First-principles data

Ti2Si2MoC5 (P3m1), P3m1 order with 12% unlike pairs by PET-MAD-S 1.6 (machine-learned potential) -> formation energy -0.1 eV per atom
Cu2NiAl3 (P4/mmm, tetragonal) by PET-OMat-S (machine-learned potential) -> lowest optical phonon frequency at Γ (imaginary shown as negative) 117.7 cm^-1
CoPt2Pd5 (I4/mmm) by EAM (force field) -> lowest optical phonon frequency at Γ (imaginary shown as negative) 92.16 cm^-1
ordered In0.5Ga0.5P0.5As0.5 (Cm, monoclinic) by r2SCAN meta-GGA -> formation energy -0.4 eV per atom
SbSO (I4/mmm, tetragonal) by r2SCAN meta-GGA -> theoretical density 5.380 g/cm³, mean NN distance 2.201 Å, unit cell dimension a 3.824 Å, c-axis length 14.34 Å, mean first-shell distance at the S site 2.054 Å
WSeTe (C2/m), C2/m order with 65% unlike pairs by r2SCAN+D3(BJ) -> unit cell dimension a 28.13 Å, lattice parameter b 3.413 Å, c-axis length 5.891 Å, theoretical density 9.307 g/cm³, mean NN distance 2.592 Å, β (conventional cell) 99.88 deg
ordered LaP0.8Sb0.2 (R-3m, rhombohedral) by HSE06 hybrid DFT -> density of states within about 0.2 eV of the Fermi energy 0.103 states/eV per atom
SrAl2P2 (P6_3/mmc, hexagonal) by MACE-MPA-0 (machine-learned potential) -> K0 69 GPa